Computed values

Q: What does r2SCAN+rVV10 give for an unsupported 8-cation-layer HfO2 (111) slab cleaved from the monoclinic P21/c phase (lateral cell dimensions optimized, as-cut areas used, no adsorbates) (remark: not checked against measurements)?
A: The average cation Bader charge in cation layer 1 from the surface (averaged over both surfaces) is 2.62 e, the average cation Bader charge in cation layer 2 from the surface (averaged over both surfaces) is 2.65 e, the average cation Bader charge in cation layer 3 from the surface (averaged over both surfaces) is 2.65 e and the average cation Bader charge in cation layer 4 from the surface (averaged over both surfaces) is 2.65 e.